According to PBEsol+DMFT, cubic Hf2Rh6C (Fm-3m) has a largest lasting moment of a d shell in the paramagnet of 0.079 μB, a largest instantaneous moment of a d shell of 1.258 μB and a mass enhancement of the quasiparticles of 1.157.

According to PBEsol+DMFT, orthorhombic Ca2RuRhN2 (Pmmm) has a largest lasting moment of a d shell in the paramagnet of 0.452 μB, a largest instantaneous moment of a d shell of 1.667 μB and a mass enhancement of the quasiparticles of 1.361.

According to PBEsol+DMFT, Ti2Pt2S3Se5 (Pm) (+1.5% uniaxial strain along [001]) has a largest lasting moment of a d shell in the paramagnet of 0.072 μB and a largest instantaneous moment of a d shell of 1.455 μB.

According to PBEsol+DMFT, BaNiZn (P63/mmc) has a largest lasting moment of a d shell in the paramagnet of 0.026 μB, a largest instantaneous moment of a d shell of 0.833 μB and a mass enhancement of the quasiparticles of 1.086.

According to PBEsol+DMFT, monoclinic Fe2Sb2O7 (C2/m) (remark: not the ground state) has a largest lasting moment of a d shell in the paramagnet of 3.855 μB and a largest instantaneous moment of a d shell of 3.884 μB.

According to PBEsol+DMFT, monoclinic Cu2VTeS3 (Cm) has a largest lasting moment of a d shell in the paramagnet of 0.032 μB, a largest instantaneous moment of a d shell of 1.762 μB and a mass enhancement of the quasiparticles of 1.019.

At the PBEsol+DMFT level, hexagonal Nb3W3Ge2Si (P-62m) shows a largest lasting moment of a d shell in the paramagnet of 0.061 μB, a largest instantaneous moment of a d shell of 1.702 μB and a mass enhancement of the quasiparticles of 1.035.

According to PBEsol+DMFT, rhombohedral RbCrF6 (R-3) has a largest lasting moment of a d shell in the paramagnet of 0.997 μB and a largest instantaneous moment of a d shell of 1.662 μB.

At the PBEsol+DMFT level, ZrPtNiCu (Pmmm) shows a largest lasting moment of a d shell in the paramagnet of 0.072 μB, a largest instantaneous moment of a d shell of 1.029 μB and a mass enhancement of the quasiparticles of 1.092.

According to PBEsol+DMFT, Zr2Pd3Si (R-3m) has a largest lasting moment of a d shell in the paramagnet of 0.026 μB, a largest instantaneous moment of a d shell of 0.791 μB and a mass enhancement of the quasiparticles of 1.011.

At the PBEsol+DMFT level, tetragonal NbIn3 (I4/mmm) shows a largest lasting moment of a d shell in the paramagnet of 0.103 μB, a largest instantaneous moment of a d shell of 1.770 μB and a mass enhancement of the quasiparticles of 1.131.

According to PBEsol+DMFT, TiCu2Al (P63/mmc) has a largest lasting moment of a d shell in the paramagnet of 0.169 μB, a largest instantaneous moment of a d shell of 1.670 μB and a mass enhancement of the quasiparticles of 1.153.

According to PBEsol+DMFT, orthorhombic ScHf4Ti (Amm2) (-2.4% (100) biaxial strain) has a largest lasting moment of a d shell in the paramagnet of 0.151 μB, a largest instantaneous moment of a d shell of 1.636 μB and a mass enhancement of the quasiparticles of 1.060.

According to PBEsol+DMFT, orthorhombic W3Mo (Ama2) has a largest lasting moment of a d shell in the paramagnet of 0.050 μB, a largest instantaneous moment of a d shell of 1.731 μB and a mass enhancement of the quasiparticles of 1.029.

According to PBEsol+DMFT, B20 NiSi (P213) has a largest lasting moment of a d shell in the paramagnet of 0.022 μB, a largest instantaneous moment of a d shell of 0.963 μB and a mass enhancement of the quasiparticles of 1.118.

At the PBEsol+DMFT level, trigonal CoIr2 (P-3m1) shows a largest lasting moment of a d shell in the paramagnet of 0.657 μB, a largest instantaneous moment of a d shell of 1.606 μB and a mass enhancement of the quasiparticles of 1.602.

According to PBEsol+DMFT, tetragonal LaNi2P2 (I4/mmm) (fixed ZrNi2P2 cell) has a largest lasting moment of a d shell in the paramagnet of 0.036 μB, a largest instantaneous moment of a d shell of 0.962 μB and a mass enhancement of the quasiparticles of 1.125.

At the PBEsol+DMFT level, trigonal MoSiGe (P3_212) shows a largest lasting moment of a d shell in the paramagnet of 0.000 μB and a largest instantaneous moment of a d shell of 1.699 μB.

At the PBEsol+DMFT level, trigonal Ti2S (P-3m1) (fixed Zr2S cell) shows a largest lasting moment of a d shell in the paramagnet of 0.178 μB, a largest instantaneous moment of a d shell of 1.675 μB and a mass enhancement of the quasiparticles of 1.314.

According to PBEsol+DMFT, TiMoSi3C5 (P3m1) (+1% biaxial strain in the (0001) plane) has a largest lasting moment of a d shell in the paramagnet of 0.238 μB, a largest instantaneous moment of a d shell of 1.765 μB and a mass enhancement of the quasiparticles of 1.114.

At the PBEsol+DMFT level, MgCu2Zn2O5 (R3m) (on the lattice of MgCd2Zn2O5) shows a largest lasting moment of a d shell in the paramagnet of 0.963 μB and a largest instantaneous moment of a d shell of 0.984 μB.

At the PBEsol+DMFT level, trigonal MoSeTe (P-3m1) (fixed ZrSeTe cell) shows a largest lasting moment of a d shell in the paramagnet of 1.615 μB, a largest instantaneous moment of a d shell of 2.385 μB and a mass enhancement of the quasiparticles of 3.008.

At the PBEsol+DMFT level, rhombohedral RhAl3S6 (R-3) shows a largest lasting moment of a d shell in the paramagnet of 0.010 μB and a largest instantaneous moment of a d shell of 1.153 μB.

At the PBEsol+DMFT level, orthorhombic NiZnGa (Amm2) shows a largest lasting moment of a d shell in the paramagnet of 0.041 μB, a largest instantaneous moment of a d shell of 0.945 μB and a mass enhancement of the quasiparticles of 1.139.

According to PBEsol+DMFT, tetragonal Co4Al3Ge (P4/mmm) (-3% (001) biaxial strain, out-of-plane dimension fixed) has a largest lasting moment of a d shell in the paramagnet of 0.252 μB, a largest instantaneous moment of a d shell of 1.321 μB and a mass enhancement of the quasiparticles of 1.482.

At the PBEsol+DMFT level, cubic MnPt3 (Pm-3m) (fixed MnFe3 cell) shows a largest lasting moment of a d shell in the paramagnet of 3.552 μB and a largest instantaneous moment of a d shell of 3.723 μB.

At the PBEsol+DMFT level, CrCu2Pd (P4/mmm) (on the lattice of CrPt2Pd) shows a largest lasting moment of a d shell in the paramagnet of 4.433 μB and a largest instantaneous moment of a d shell of 4.503 μB.

At the PBEsol+DMFT level, cubic VRuAgZn (F-43m) (fixed VRuRhZn cell) shows a largest lasting moment of a d shell in the paramagnet of 0.827 μB, a largest instantaneous moment of a d shell of 2.046 μB and a mass enhancement of the quasiparticles of 1.570.

At the PBEsol+DMFT level, hexagonal ruthenium monoboride (RuB) (P6_3/mmc) shows a largest lasting moment of a d shell in the paramagnet of 0.053 μB, a largest instantaneous moment of a d shell of 1.505 μB and a mass enhancement of the quasiparticles of 1.144.

According to PBEsol+DMFT, HfMoSi (P-62m) has a largest lasting moment of a d shell in the paramagnet of 0.241 μB, a largest instantaneous moment of a d shell of 1.757 μB and a mass enhancement of the quasiparticles of 1.135.

At the PBEsol+DMFT level, Ba2PdO4 (Cmmm) shows a largest lasting moment of a d shell in the paramagnet of 0.000 μB and a largest instantaneous moment of a d shell of 1.116 μB.

According to PBEsol+DMFT, trigonal molybdenum hemicarbide (Mo2C) (P-31m) has a largest lasting moment of a d shell in the paramagnet of 0.109 μB, a largest instantaneous moment of a d shell of 1.743 μB and a mass enhancement of the quasiparticles of 1.105.